rev-vdW-DF2//r2SCAN+rVV10 run on EtOH adsorbed on β-Si3N4(0001) with 6.0 Si-H and 6.0 NH per nm², coverage 0.67 per nm², intact (remark: not checked against measurements) finished: adsorption energy (negative if bound) = -0.49 eV
rev-vdW-DF2 run on Al(N(CH3)2)3 adsorbed on Al/Ni-terminated NiAl(110) precovered with 21.9 Ni per nm², 1.64 nm² cell (remark: this method missed its lab check on clean surfaces; the program warned about an electronic state) finished: adsorption energy (negative if bound) = -3.59 eV, change in adsorption energy from the clean surface (positive if weaker) = -1.02 eV
RPBE-D3//r2SCAN+rVV10 run on SiMe3(NMe2) adsorbed on GaN(10-10), with one NH2 on each top Ga and one H on each top N, coverage 1.01 per nm², intact (remark: not checked against measurements) finished: adsorption energy (negative if bound) = -0.60 eV
r2SCAN+rVV10//rev-vdW-DF2 run on Br adatom on Mo(321) precovered with 6.3 Br atoms per nm², 1.11 nm² cell (remark: the same calculation in rev-vdW-DF2 missed its lab check on clean surfaces) finished: adsorption energy (negative if bound) = -3.46 eV, change in adsorption energy from the clean surface (positive if weaker) = 1.01 eV
RPBE//rev-vdW-DF2 run on CoCl2 on Si-terminated CoSi2(111) with 9.0 Cl atoms per nm² preadsorbed, 1.12 nm² cell (remark: the same calculation in rev-vdW-DF2 missed its lab check on clean surfaces; the surface itself rearranges; the layer rearranges into a higher form than its reference, and a lower one may exist; an adsorbed state may be short-lived; may include a further rebuilding of the surface) finished: adsorption energy (negative if bound) = 1.05 eV, change in adsorption energy from the clean surface (positive if weaker) = 3.42 eV
r2SCAN+rVV10 run on EtOH adsorbed on bare Au(111), coverage 0.86 per nm², intact (remark: this method missed its lab check; the real surface's reconstruction is left out) finished: adsorption energy (negative if bound) = -0.58 eV
rev-vdW-DF2//r2SCAN+rVV10 run on GaMe3 adsorbed on bare α-Al2O3(1-102), coverage 0.82 per nm², intact (remark: not checked against measurements) finished: adsorption energy (negative if bound) = -1.49 eV
optB88-vdW//rev-vdW-DF2 run on O2 adsorbed on Ru(0001) precovered with 5.9 CO per nm², 1.02 nm² cell (remark: the same calculation in rev-vdW-DF2 missed its lab check on clean surfaces; an adsorbed state may be short-lived) finished: adsorption energy (negative if bound) = -2.28 eV
rev-vdW-DF2//r2SCAN+rVV10 run on CoCp2 adsorbed on fluorinated rutile SnO2(110), with 4.7 terminal F and 4.7 bridging F per nm², coverage 0.78 per nm², intact (remark: not checked against measurements; a self-trapped state could be lower; the gap nearly closes, so it's sensitive to the cell and method; depends on the slab's thickness) finished: adsorption energy (negative if bound) = -3.55 eV
HSE06-D3//r2SCAN+rVV10 run on adsorbed GeH4 on rutile TiO2(110) after chlorination to 2.6 terminal plus 2.6 bridging Cl per nm², coverage 0.87 per nm², intact (remark: not checked against measurements; depends on the slab's thickness; at best metastable, as a reacted form is lower in r2SCAN+rVV10) finished: adsorption energy (negative if bound) = -0.70 eV
HSE06-D3//r2SCAN+rVV10 run on acetic acid adsorbed on Si(111), with one F on each top Si atom, coverage 0.87 per nm², intact (remark: not checked against measurements; an idealized termination) finished: adsorption energy (negative if bound) = -0.51 eV
ωB97M-V//r2SCAN+rVV10 run on N2H4 adsorbed on bare wurtzite-phase ZnO(10-10), coverage 0.75 per nm², intact finished: adsorption energy (negative if bound) = -1.92 eV
rev-vdW-DF2 run on NH3 adsorbed on Rh(111) precovered with 11.9 O per nm², 1.01 nm² cell (remark: this method missed its lab check on clean surfaces) finished: adsorption energy (negative if bound) = -1.44 eV, change in adsorption energy from the clean surface (positive if weaker) = -0.30 eV
r2SCAN+rVV10 run on Ru(EtCp)2 adsorbed on hydroxylated monoclinic HfO2(001), with 7.6 bridging OH per nm², coverage 0.95 per nm², intact (remark: not checked against measurements) finished: adsorption energy (negative if bound) = -1.10 eV
optB88-vdW//rev-vdW-DF2 run on SiH3Cl/CoSi(100) (Co/Si termination, acac precoverage 2.6 × 10¹⁴ cm⁻²), 1.56 nm² cell, acac: acetylacetonate (remark: the same calculation in rev-vdW-DF2 missed its lab check on clean surfaces) finished: adsorption energy (negative if bound) = -0.57 eV
RPBE//rev-vdW-DF2 run on Mo(CO)6* on tetragonal MoSi2(110) (Mo/Si termination) (remark: the same calculation in rev-vdW-DF2 missed its lab check) finished: adsorption energy (negative if bound) = 0.68 eV, formation energy (against Mo(s), CH4(g), H2O(g) and H2(g)) = 12.44 eV
rev-vdW-DF2 run on AlI3 adsorbed on Al-terminated Al3Ti(110) with 17.1 × 10¹⁴ atoms/cm² of predeposited Al, 1.4 nm² cell (remark: this method missed its lab check on clean surfaces; the surface itself rearranges) finished: adsorption energy (negative if bound) = -1.53 eV
r2SCAN+rVV10 in VASP run on EtSH adsorbed on α-cristobalite SiO2(101) with 4.9 NH2 per nm², coverage 0.61 per nm², intact (remark: not checked against measurements; the surface is metastable, as it has a lower form) finished: adsorption energy (negative if bound) = -0.56 eV
rev-vdW-DF2//r2SCAN+rVV10 run on O3 over fluorinated c-In2O3(111) (bixbyite, 10.1 F per nm²), coverage 0.56 per nm², intact (remark: not checked against measurements; one of several forms of this termination) finished: adsorption energy (negative if bound) = -0.53 eV
r2SCAN+rVV10 run on Mo(CO)6/AlN(10-10) adsorption system with a bare substrate, coverage 1.08 per nm², intact (remark: not checked against measurements; a bond of the surface opens) finished: adsorption energy (negative if bound) = -3.95 eV
optB88-vdW//rev-vdW-DF2 run on AlH3(N(CH3)3) adsorbed on Al/Ir-terminated IrAl(110) precovered with 6.8 Cl per nm², 1.02 nm² cell (remark: the same calculation in rev-vdW-DF2 missed its lab check on clean surfaces; it may split as it lands) finished: adsorption energy (negative if bound) = -3.22 eV, change in adsorption energy from the clean surface (positive if weaker) = 0.27 eV
r2SCAN+rVV10//rev-vdW-DF2 run on CH3CHCHN(CH3)CH3 adsorbed on Al/Cu-terminated θ-CuAl2(101) (remark: the same calculation in rev-vdW-DF2 missed its lab check) finished: adsorption energy (negative if bound) = -1.12 eV, formation energy (against CH4(g), NH3(g) and H2(g)) = 4.52 eV
RPBE//rev-vdW-DF2 run on AlH3 adsorbed on Al-terminated D023-ZrAl3(110) (remark: the same calculation in rev-vdW-DF2 missed its lab check) finished: adsorption energy (negative if bound) = -1.83 eV, formation energy (against Al(s) and H2(g)) = -0.53 eV
r2SCAN+rVV10 run on tetrakis(dimethylamino)titanium on the bare (111) face of Pd, coverage 0.95 per nm², intact (remark: this method missed its lab check) finished: adsorption energy (negative if bound) = -3.19 eV